{"formula": "W on the Al site at the coincidence interface between NiAl(110) and O-terminated α-quartz SiO2(0001)", "case": "1.74 nm² of interface per solute atom, surface cell ratio 15:8, relative rotation 30°, residual SiO2 strain 2.9% / 0.8%", "xc": "r2SCAN", "remark": "not checked against measurements; an idealized interface, with no sites tried inside the SiO2; the partner has distorted; the conductor would break within itself first; the fracture surfaces are metastable; the bare oxygen-rich face may have a lower form", "energy to move a solute from a substitutional site in bulk NiAl to the NiAl fracture surface (negative if bound) [eV]": -0.55}
{"formula": "hydroxylated monoclinic HfO2 (-111) facet with 2.3 terminal OH and 2.3 μ-OH groups per nm²", "case": "Ga atom (in C4H10Ga; bonded to 2 C, and to 2 O of the surface) of the adsorbed product of the step O-H* + GaEt3 → O-GaEt2* + C2H6, adsorbed at an areal density of 0.76/nm²", "xc": "PBEsol ΔSCF on r²SCAN+rVV10 geometries", "remark": "its lab check passed, but had no case like this; its calibration, in a metal, may not carry over; the product may have lower forms", "binding energy E_b of the gallium 2p3/2 level with respect to the vacuum level of the surface without adsorbates (calibrated to one measured line) [eV]": 1121.63}